Computed values

baddeleyite-type HfO₂, substitutional W impurity at the Hf site, charge +1, spin 1/2, about C1 symmetry, nucleus: O with 1 W at 2.05 Å and 3 Hf at 2.18 to 2.29 Å, 2.05 Å from the atom with the most spin by DD-PBE0 on HSE06 geometries -> ¹⁷O Fermi contact term 0.69 MHz, b(¹⁷O) in A∥ = a + 2b -3.62 MHz, oxygen-17 quadrupole coupling constant (QCC) -2.36 MHz, net unpaired spin inside the atomic Voronoi polyhedron 0.025 electrons
low quartz (SiO₂), substitutional Fe impurity at the Si site, charge +1, spin 3/2, about C2 symmetry, nucleus: O with 2 Si at 1.60 to 1.63 Å, 4.22 Å from the atom with the most spin, mean of 2 alike, the lower in isotropic coupling's size of 2 such by PBEsol on HSE06 geometries -> ¹⁷O Fermi contact term -0.70 MHz, b(¹⁷O) in A∥ = a + 2b -0.66 MHz, oxygen-17 quadrupole coupling constant (QCC) -4.98 MHz, net unpaired spin inside the atomic Voronoi polyhedron 0.009 electrons
α-Al₂O₃ (R-3c), substitutional Zr impurity at the Al site, charge -1, spin 1, about C3 symmetry, nucleus: O with 4 Al at 1.86 to 2.00 Å, 3.27 Å from the atom with the most spin, mean of 3 alike by r²SCAN on HSE06 geometries (remark: in a test radical the isotropic part was over 25% off the all-electron value) -> ¹⁷O Fermi contact term -2.46 MHz, b(¹⁷O) in A∥ = a + 2b -0.50 MHz